Formula  Case  Functional  Remark  X-ray absorption onset E_onset at the O K edge (0.25 Mb criterion) [eV]  Center of mass of the O K-edge XAS spectrum between 528 and 548 eV [eV]  Position of the 1st of 4 absorption peaks at the O K edge [eV]  O K-edge absorption peak energy (2nd of 4 peaks) [eV]  hν at O K-edge XAS peak 3 of 4 [eV]  O K-edge XANES peak energy (peak 4 of 4) [eV]
glassy InGaZnO₄  O atom (neighbours Ga at 1.84 Å (which has 4 O), In at 2.10 Å (6 O), In at 2.20 Å (5 O)), quenched sample no. 5, free of defects, convolved with a 1 eV broadening function, energies calibrated on the observed peak of ZnO  r²SCAN with half a core hole  such values missed their lab check; a learned potential made the glass  531.84  538.69  534.1  535.7  537.3  544.2